Calculated properties

compound, case, functional, average length of the stretching bonds [angstrom]
Q³ α-cristobalite SiO2(101) surface (4.9 SiOH nm⁻²), "band of the Si-O stretch of OH bonded to Si (mixed with the motion of the slab's own bonds; bend of OH bonded to Si; the higher in wavenumber of 2 such; 7 modes per cell) at the reacting site before the step Zr-O-H* + HfCl4 → Zr-O-HfCl3* + HCl (earlier: ZrCl4 binds at O-H and loses Cl as HCl, then H2O replaces the grafted group's Cl with OH, releasing HCl (three times)), 1.6 nm² cell", rev-vdW-DF2, 1.633